Simulation summary

With r2SCAN+D3(BJ)-ATM+SOC, we obtain for Hf6Ta4Ga5Ge [C2] (middle pair) a density of states within about 0.4 eV of the Fermi level of 0.423 states/eV per atom.
Calculations on Li_Mg in MgYAlGe₂ [P3m1] (11.1% Li substitution) with DFT-PBEsol yield a density of states within about 0.4 eV of the Fermi level of 0.181 states/eV per atom.
Calculations on Ga_Zn in LaIrZn [P31m] (1 of 9 replaced) with mBEEF yield a density of states within about 0.4 eV of the Fermi level of 0.495 states/eV per atom.
With optPBE-vdW, we obtain for Ba_La (site 1 of 2) in La₃Ag₃Zn₈ [C2/m] (1 of 6 replaced) a density of states within about 0.4 eV of the Fermi level of 0.536 states/eV per atom.
With DFT-r2SCAN, we obtain for Zn_Al⁰ in Y₂ZnAl [Fm3̄m] (32 atoms/cell) a density of states within about 0.4 eV of the Fermi level of 0.597 states/eV per atom.
Calculations on Ta_Zr (site 3 of 3) in ordered Hf₀.₃₇₅Zr₀.₆₂₅N [R3̄m] (1 of 10 replaced) with DFT-r2SCAN yield a density of states within about 0.4 eV of the Fermi level of 0.302 states/eV per atom.
With DFT-r2SCAN, we obtain for Pt_Co in Zr₂CoNiSb₂ [Fdd2] (1 of 4 replaced) a density of states within about 0.4 eV of the Fermi level of 0.503 states/eV per atom.
With mTASK, we obtain for Ti₃MnCr₄ [Im3̄m] a density of states within about 0.4 eV of the Fermi level of 1.262 states/eV per atom.
With DFT-r2SCAN, we obtain for Ti₂VPd₈ [C2/m] a density of states within about 0.4 eV of the Fermi level of 0.672 states/eV per atom.
With DFT (LDA), we obtain for TiPd₅Si [P4/mmm] a density of states within about 0.4 eV of the Fermi level of 0.580 states/eV per atom.
Calculations on Sc_Ta (site 3 of 3) in Ta₅Mo [C2/m] (1 of 20 replaced) with DFT-PBEsol yield a density of states within about 0.4 eV of the Fermi level of 1.103 states/eV per atom.
With DFT-r2SCAN, we obtain for HfZr₆In [P4/mmm] a density of states within about 0.4 eV of the Fermi level of 1.137 states/eV per atom.
Calculations on Fe₆Pt₂PdNi [P4mm] with DFT-r2SCAN yield a density of states within about 0.4 eV of the Fermi level of 0.651 states/eV per atom, a spin polarisation near the Fermi level of -60.00 %, a shear modulus (Hill average) of 52.32 GPa, a Young's modulus (Hill average) of 143.6 GPa, an elastic constant C11 of 268.4 GPa and an elastic constant C12 of 138.9 GPa.
With WC, we obtain for RuRh₂Co₂ [P3m1] a density of states within about 0.4 eV of the Fermi level of 1.242 states/eV per atom, a spin polarisation near the Fermi level of -6.74 % and a largest spin moment on one atom of 1.693 μB.
With vdW-DF3-opt2, we obtain for Ba3Mg4La [P4/mmm] a density of states within about 0.4 eV of the Fermi level of 1.005 states/eV per atom.
With DFT-PBEsol, we obtain for Zn_Ni⁰ in NiZnGa [P4₂/mmc] (24 atoms/cell) a density of states within about 0.4 eV of the Fermi level of 0.362 states/eV per atom.